- ruthenium metal (Ru) (space group #194), substitutional Sc solute on the Ru site at the (0001) growth fault (I1): r2SCAN (remark: not checked against measurements; the reference site may not be converged) segregation energy at the site closest to the fault plane (negative = bound) -0.381 eV
- Si (space group Fd-3m), Sb on Si's site at the intrinsic stacking fault on (111), charge 0, with its carrier, as in a heavily doped crystal: PBEsol on rescaled r2SCAN geometries (VASP) (remark: not checked against measurements; may be wrong, to judge by measurements) segregation energy at the site closest to the fault plane (negative = bound) -0.061 eV
- aluminum nitride (AlN) (space group #186), Al-site Zn at the (11-20) prism-plane stacking fault, displacement vector 1/2[1-101], charge state -1: HSE06 on r2SCAN geometries (remark: not checked against measurements) segregation energy at the site closest to the fault plane (negative = bound) -0.255 eV
- one Mg atom filling a single Si vacancy in the uppermost plane of the Co/Si-terminated CoSi (100) facet: rev-vdW-DF2 (remark: this method missed its lab check on pure metals) E_seg (vs. equivalent site 4.4 Å deep, negative when this site is preferred) -0.62 eV
- SiC (space group P63mc), C on Si's site at the quadruple Shockley stacking fault (4,4) on (0001), 4H polytype, Zhdanov numbers counted towards the Si face, charge 0: HSE06 on r2SCAN geometries (VASP) (remark: not checked against measurements) stacking-fault segregation energy (site closest to the fault plane, bulk k-site reference, negative if favorable) 0.036 eV, segregation energy at the most favorable site near the fault (relative to the bulk cubic site, negative if bound) -0.013 eV
- Mo in place of one Si atom 2.7 Å below the Si-terminated IrSi(011) surface, axes b < a < c: r2SCAN+rVV10 on rescaled rev-vdW-DF2 geometries (remark: the same calculation in rev-vdW-DF2 missed its lab check on pure metals; a whole plane shifted sideways, so it may depend on the slab's size; reference state: a whole plane shifted sideways, so it may depend on the slab's size) E_seg (vs. equivalent site 4.5 Å deep, negative when this site is preferred) -0.15 eV
- metallic rhodium (Rh) (space group #225), Rh-site V at the energy barrier top for 1/6[11-2] shear on (111): RPBE on r2SCAN geometries (remark: not checked against measurements) segregation energy at the site closest to the fault plane (negative = bound) 0.066 eV, ΔE_seg (most favorable site near the fault, negative = segregation favored) -0.115 eV
- Ge (space group Fd-3m), N on Ge's site at the extrinsic stacking fault on (111), charge 0, with its carrier, as in a heavily doped crystal: r2SCAN (VASP) (remark: not checked against measurements) segregation energy at the site closest to the fault plane (negative = bound) -0.033 eV, ΔE_seg (most favorable site near the fault, negative = segregation favored) -0.050 eV
- GaN (space group P63mc), Sc on Ga's site at the I1 stacking fault on (0001), charge 0: r2SCAN (remark: not checked against measurements) segregation energy at the site closest to the fault plane (negative = bound) 0.010 eV, ΔE_seg (most favorable site near the fault, negative = segregation favored) 0.003 eV, Δγ per 1% of sites (dilute random solution estimate) 2.2 mJ/m²
- copper (Cu) (space group #225), substitutional Sb solute on the Cu site at a coherent (111) twin boundary: PBEsol on r2SCAN geometries (remark: not checked against measurements) segregation energy at the site closest to the fault plane (negative = bound) -0.079 eV
- Ni-terminated δ-Ni2Si(100) with O substituted for one Si atom 3.1 Å below the surface, lattice parameters b < a < c, O moves off the lattice site on relaxation: RPBE on rescaled rev-vdW-DF2 geometries (remark: the same calculation in rev-vdW-DF2 missed its lab check on pure metals) E_seg (vs. equivalent site 3.5 Å deep, negative when this site is preferred) -0.13 eV
- indium(III) phosphide (InP) (space group #216), Cd_In at the ISF on the (111) plane, in the q = -1 charge state: HSE06 on r2SCAN geometries (remark: not checked against measurements) dopant segregation energy at the site closest to the fault plane, taken from the side of the polar fault with the lower dopant energy, negative values meaning segregation is favored 0.019 eV, minimum segregation energy over sites near the planar fault, for the side of the polar fault on which the defect has the lower energy, negative if bound to the fault -0.001 eV
- Pt (space group Fm-3m), Bi on Pt's site at the coherent twin boundary on (111): r2SCAN (remark: not checked against measurements) segregation energy at the site closest to the fault plane (negative = bound) -0.172 eV
- molybdenum (Mo) (space group #229), bismuth on the molybdenum sublattice at the γ_us configuration for (110) slip by 1/2[1-11]: PBEsol on r2SCAN geometries (remark: not checked against measurements; the reference site may not be converged) segregation energy at the site closest to the fault plane (negative = bound) -1.049 eV
- gallium(III) arsenide (GaAs) (space group #216), Si substituting for Ga at the (110) antiphase boundary, with an in-plane translation away from the ideal structure, q = +1: PBEsol on rescaled r2SCAN geometries (VASP) (remark: not checked against measurements; the reference site may not be converged) segregation energy at the site closest to the fault plane (negative = bound) -0.160 eV
- tungsten (W) (space group #229), manganese on the tungsten sublattice at the γ_us configuration for (112) slip by 1/2[11-1]: r2SCAN (remark: not checked against measurements) segregation energy at the site closest to the fault plane (negative = bound) -0.531 eV
- scandium trialuminide (Al3Sc) (space group #221), Ti substituting for Al at the (111) antiphase boundary, R = 1/2[1-10]: r2SCAN (remark: not checked against measurements) segregation energy at the site closest to the fault plane (negative = bound) -0.039 eV, ΔE_seg (most favorable site near the fault, negative = segregation favored) -1.107 eV, Δγ per 1% of sites (dilute random solution estimate) -11.5 mJ/m²
- ruthenium aluminide (RuAl) (space group #221), V substituting for Ru at the (110) antiphase boundary, displacement vector 1/2[1-11], after lateral displacement from the ideal structure: r2SCAN (remark: not checked against measurements; the reference site may not be converged; the guest's magnetic state differs between sites) segregation energy at the site closest to the fault plane (negative = bound) -0.202 eV
- zinc(II) oxide (ZnO) (space group #186), interstitial sodium atom at an I₁-type stacking fault on (0001), in the q = +1 charge state: PBEsol on r2SCAN geometries (remark: not checked against measurements) minimum segregation energy over sites in the planar fault, for the side of the polar fault on which the defect has the lower energy, negative if bound to the fault 0.633 eV, minimum segregation energy over sites near the planar fault, for the side of the polar fault on which the defect has the lower energy, negative if bound to the fault 0.007 eV
- boron nitride (BN) (space group #216), substitutional Ge solute on the B site at a coherent (111) twin boundary, rotational twin, charge state +1: r2SCAN (remark: not checked against measurements) dopant segregation energy at the site closest to the fault plane, taken from the side of the polar fault with the lower dopant energy, negative values meaning segregation is favored -0.100 eV, minimum segregation energy over sites near the planar fault, for the side of the polar fault on which the defect has the lower energy, negative if bound to the fault -0.140 eV
- iridium (Ir) (space group #225), Ti_Ir at the ISF on the (111) plane: RPBE on r2SCAN geometries (remark: not checked against measurements) segregation energy at the site closest to the fault plane (negative = bound) -0.296 eV
- gallium antimonide (GaSb) (space group #216), P substituting for Sb at the (110) antiphase boundary, in the q = 0 charge state: PBEsol on rescaled r2SCAN geometries (VASP) (remark: not checked against measurements) segregation energy at the site closest to the fault plane (negative = bound) 0.131 eV, ΔE_seg (most favorable site near the fault, negative = segregation favored) -0.010 eV
- zinc(II) selenide (ZnSe) (space group #216), substitutional N solute on the Se site at a coherent (111) twin boundary, rotational twin, charge state -1: HSE06 on r2SCAN geometries (remark: not checked against measurements) dopant segregation energy at the site closest to the fault plane, taken from the side of the polar fault with the lower dopant energy, negative values meaning segregation is favored 0.018 eV, minimum segregation energy over sites near the planar fault, for the side of the polar fault on which the defect has the lower energy, negative if bound to the fault 0.008 eV
- tantalum metal (Ta) (space group #229), tellurium on the tantalum sublattice at the γ_us configuration for (110) slip by 1/2[1-11]: PBEsol on r2SCAN geometries (remark: not checked against measurements) segregation energy at the site closest to the fault plane (negative = bound) -0.322 eV